Simulation summary

| Compound | Space group | System | Theory | Density of electronic states g(E) within roughly 0.2 eV on either side of the Fermi level [states/eV per atom] |
|---|---|---|---|---|
| Al$_3$GaNi$_4$La$_2$ | P$\bar{4}$m2, No. 115 | fixed La$_2$Pt$_4$GaAl$_3$ cell | HSE06 | 0.693 |
| ReTa$_2$Te$_3$S$_3$ | Cm, No. 8 | - | rev-vdW-DF2 | 0.336 |